DFT results

Fe4Co3Pd (110) (#141), 6.1 Å film
functional: r²SCAN
net moment: 2.2 μB/atom

Al6P2As3Sb (#156), substitutional Sn impurity at the As site (Sn_{As}) (site 3 of 3), 1 in 9
functional: GGA-PBEsol
remark: doubtful
net spin moment of the cell: 0.234 μB
largest spin moment on one atom: 0.028 μB

Cs3KNa2P3H3 (#146)
functional: r2SCANh
remark: doubtful: it includes the strain energy of another functional's geometry
energy of mixing from CsNaPH and CsKPH in the P3m1 structure: -0.225 meV/atom

NaSnF2Br (010) (#11), 6.1 Å film
functional: DFT-LDA
electron affinity: 2.3 eV

rutile GeO2 (#136), substitutional Ir impurity at the Ge site (Ir_{Ge}), 1 in 8
functional: HSE
calculated gap between filled and empty levels: 1.655 eV
net spin moment of the cell: 1 μB
largest spin moment on one atom: 0.574 μB

Ge3Bi2S6 (#160), neutral native Bi interstitial (Bi_{i}), 33-atom cell
functional: OFR2
density of states within about 0.4 eV of the Fermi level: 0.166 states/eV per atom

β-HgS (#216), substitutional Mn impurity at the Hg site (Mn_{Hg}), 1 in 16
functional: GGA-PBEsol
net spin moment of the cell: 4.926 μB
largest spin moment on one atom: 4.027 μB

TaPd (#129)
functional: AM05
density of states within about 0.4 eV of the Fermi level: 0.622 states/eV per atom

V3Mo5N8 (#10), neutral vanadium-site vacancy (v_{V}) (site 1 of 2), 32-atom cell, from the pure elements
functional: GGA-PBEsol
defect formation energy: 2.1 eV

La2Ru2CGe2 (#12), substitutional B impurity at the C site (B_{C}), 1 in 4
functional: GGA-PBEsol
substitution energy: -0.1 eV

delta-MoN (#186), substitutional Re impurity at the Mo site (Re_{Mo}) (site 1 of 2), 1 in 16
functional: r2SCAN+SOC
substitution energy: 1.5 eV

GeSi4C2 (#8), neutral Si-site vacancy (V_{Si}) (site 1 of 8), 42-atom cell
functional: HSE
density of states within about 0.4 eV of the Fermi level: 0.131 states/eV per atom